Within DFT-HSE06, a (100) slab of tetragonal Li2SrSnSe4 [#121] (10.5 Å thick film) is found to have an electron affinity of 3.88 eV.

Within DFT-HSE06, a (001) slab of tetragonal CrNi2 [#139] (21.3 Å thick film) is found to have a density of states within about 0.2 eV of the Fermi level of 0.747 states/eV per atom.

Within DFT-HSE06, a (11-20) slab of trigonal Ga3NPSb [#156] (5.6 Å thick film) is found to have an ionization energy of 5.18 eV.

Within DFT-HSE06, a (100) slab of monoclinic Zr3InC [#12] (9.7 Å thick film) is found to have a work function of 3.65 eV.

A (10-11) slab of trigonal Li2CeN2 [#164] (8.0 Å thick film) was studied in DFT-PBEsol, where its calculated smallest direct gap equals 1.343 eV.

Within rev-vdW-DF2, an Ag-on-Hf substitution (Ag_{Hf}) (14-fold site) in orthorhombic Hf3AlN [#63] (1-in-18 replacement) (remark: doubtful: it includes the strain energy of another functional's geometry) is found to have a substitution energy of 2.76 eV.

Within HISS, a (11-20) slab of rhombohedral InAlO3 [#161] (5.1 Å thick film) is found to have a calculated smallest direct gap of 4.026 eV.

A neutral Se vacancy (site 8 of 8) in ZrTiSn2Se8 [P3m1] (48-atom cell) was studied in DFT (LDA) (remark: doubtful: the moment doesn't fit the electron count, so bands are partly filled on this k-mesh), where its net spin moment of the cell equals 1.126 μB and its largest spin moment on one atom equals 0.164 μB.

monoclinic Pb6SSe3Te2 [#12] was studied in r2SCAN+rVV10, where its calculated widest gap near the Fermi level equals 0.662 eV and its calculated gap between filled and empty levels equals 0.662 eV.

monoclinic KYSiSe4 [#4] was studied in DFT-PBEsol (remark: doubtful), where its hole mass (harmonic mean over directions) equals 0.541 m_e.

Within DFT-PBEsol, a (100) slab of orthorhombic Co2PtNi4 [#44] (5.1 Å thick film) is found to have a surface energy of 2.62 J/m2.

Within rVV10, cubic Cu7BiO12 [#204] is found to have a density of states within about 0.4 eV of the Fermi level of 0.467 states/eV per atom.

Within TPSS, an Ir-on-Pt substitution (Ir_{Pt}) in trigonal PtNiAl3 [#156] (1-in-6 replacement) (remark: doubtful: it includes the strain energy of another functional's geometry) is found to have a substitution energy of 0.35 eV.

tetragonal Pt9CuZn2 [#123] was studied in DFT-PBEsol, where its bulk modulus equals 250 GPa.

The (11-20) surface of CdZn3S2Te2 [P3m1] (4.1 Å film) was studied in MGGAC, where its electron affinity equals 2.92 eV.

Within r2SCAN+D3(BJ), a (010) slab of orthorhombic LaRh2Zn5 [#71] (11.2 Å thick film) is found to have a surface energy of 1.41 J/m2.

Within DFT-PBEsol, Ca substituting for La (15-fold site) in La4Pd2Sn5 [C2/m] (1 in 12) is found to have a density of states within about 0.4 eV of the Fermi level of 0.538 states/eV per atom.

Within TM, a (001) film of YbPdZn (about 8 Å thick, with Ce for the outermost Yb) (remark: 4f moments left out) is found to have a spin polarisation near the Fermi level of 34.76 % and a largest spin moment on one atom of 1.030 μB.

Within DFT-r2SCAN, orthorhombic PtPdNi6 [#25] is found to have a lattice constant a of 4.183 Å, a lattice constant b of 5.102 Å, a lattice constant c of 4.440 Å, a density of 11.45 g/cm³, a mean distance to the nearest neighbour of 2.494 Å and a mean distance from Pd to its 12 nearest neighbours of 2.570 Å.

L21-TiNi2Al was studied in DFT-r2SCAN, where its volume equals 12.5 Å³/atom.

Within PET-MAD-S 1.6 (machine-learned potential), the (10-10) surface of delafossite YCuO2 [R-3m] (5.1 Å film) is found to have a surface energy of 2.01 J/m2.

The (010) surface of BaPtBi3 [Pmn21] (13.1 Å film) was studied in DFT-PBEsol, where its surface energy equals 0.35 J/m2.

Within DFT-PBEsol, a (11-20) slab of trigonal KNaCd2Sb2 [#164] (4.8 Å thick film) is found to have an electron affinity of 2.90 eV.

Within PET-OMat-S (machine-learned potential), a neutral Te vacancy (next to 4 Cd) in Cd2Hg3Se2Te3 [Cm] (30-atom cell, from the pure elements) is found to have a formation energy of 2.28 eV.